Simulation summary

orthorhombic SnRb5P3 (Pnma) | r²SCANh | theoretical lowest direct bandgap: 1.41 eV | density: 3.22 g/cm³ | decomposition energy ΔE_d (compound minus competing phases): 12 meV per atom
orthorhombic AuCaO2 (Cmce) | DFT-HSE06 | theoretical lowest direct bandgap: 2.64 eV | theoretical E_g (with SOC): 2.31 eV